At the optB88-vdW level, B6N5P (R32) (at 1 GPa) shows a hole mass (harmonic mean over directions) of 0.470 m_e.

At the LDA level, a sheet of MgSnS2 (+4% uniaxial strain along a shortest lattice vector) shows a hole mass (harmonic mean over directions) of 1.189 m_e, an energy relative to the unstrained cell of 4.575 meV/atom and a uniaxial stress, positive in tension of 1.045 N/m.

According to PBE, cubic perovskite calcium zirconium trioxide (fixed SrZrO3 cell) (remark: doubtful) has a hole mass (harmonic mean over directions) of 1.335 m_e.

According to rev-vdW-DF2, ordered W0.5Mo0.5Te2 (P-3m1, no. 164) (remark: doubtful) has a hole mass (harmonic mean over directions) of 0.564 m_e.